ScCu5 (F-43m), Lu substituting for Sc (Lu(Sc)), 1 in every 4 substituted | HSE | average DOS within approximately ±0.4 eV of the Fermi level: 0.420 states/eV per atom
Pd5Au6 (C2/m), Cd substituting for Pd (Cd(Pd)) (next to 6 Au and 6 Pd), 1 in every 15 substituted | r²SCAN | substitution energy: -1.02 eV
MgGa2SnO6 (P-3m1) | DD-r2SCANH | computed largest Eg near the Fermi energy: 2.933 eV | computed energy gap between occupied and unoccupied states: 2.933 eV
Pt3S2Te4, 2D sheet | SCAN | valence band maximum below the vacuum level: 4.78 eV